DFT results

At the DFT-HSE06 level, a W substitutional on Si in 3C-SiC (3C polytype, charge 0, spin 1, about Td symmetry, nucleus: W with 4 C at 2.03 Å, part of the defect and with the most spin) (remark: transition-metal guests' couplings missed their lab check; the orbital term is left out, and may be large; the isotropic part lacks core polarization; in a test radical the isotropic part was over 25% off the all-electron value) shows an anisotropic ¹⁸³W hyperfine coupling constant b (A∥ = a + 2b) of 0.00 MHz.
According to PBEsol on HSE06 geometries, a W substitutional on Hf complexed with a native O interstitial in ordered Hf₀.₅Zr₀.₅O₂ (Pc) (polar orthorhombic phase, Hf and Zr in alternate (001) planes, charge +1, spin 1/2, about C1 symmetry, nucleus: W with 7 O at 1.91 to 2.10 Å, part of the defect, 1.95 Å from the atom with the most spin) (remark: transition-metal guests' couplings missed their lab check; this charge is never the stable one; the isotropic part lacks core polarization) has an anisotropic ¹⁸³W hyperfine coupling constant b (A∥ = a + 2b) of 1.02 MHz.
At the PBEsol on HSE06 geometries level, a Sn substitutional on Hf complexed with a W substitutional on Hf in m-HfO₂ (charge 0, spin 1, about C1 symmetry, nucleus: W with 7 O at 2.02 to 2.19 Å, part of the defect and with the most spin) (remark: transition-metal guests' couplings missed their lab check; the orbital term is left out, and may be large; the isotropic part lacks core polarization) shows an anisotropic ¹⁸³W hyperfine coupling constant b (A∥ = a + 2b) of -9.33 MHz.
According to DD-PBE0 on HSE06 geometries, W in an interstitial position in wurtzite GaN (charge +2, spin 1, about Cs symmetry, nucleus: W with 4 N at 1.96 to 2.54 Å and 1 Ga at 2.38 Å, part of the defect and with the most spin) (remark: transition-metal guests' couplings missed their lab check; the orbital term is left out, and may be large; the isotropic part lacks core polarization) has an anisotropic ¹⁸³W hyperfine coupling constant b (A∥ = a + 2b) of 14.3 MHz.
According to DD-PBE0 on HSE06 geometries, W on Ti's site in tetragonal SrTiO3 (I4/mcm) (charge +1, spin 1/2, about C1 symmetry, nucleus: W with 6 O at 1.88 to 1.97 Å, part of the defect and with the most spin) (remark: transition-metal guests' couplings missed their lab check; some of the distortion may be the host's own; the orbital term is left out, and may be large; the isotropic part lacks core polarization) has an anisotropic ¹⁸³W hyperfine coupling constant b (A∥ = a + 2b) of -17.5 MHz.